{"formula": "pristine (111) facet of Cu", "case": "ordered monolayer of the phosphonic acid C6H7O3P (R-PO(OH)2 → RPO3* + H2, R = phenyl), 4.55 molecules per nm², 2 per cell", "xc": "BEEF-vdW on rev-vdW-DF2 geometries", "remark": "this kind of calculation missed its lab check; such changes were mostly too negative", "work function difference (coated minus uncoated) [eV]": -1.07}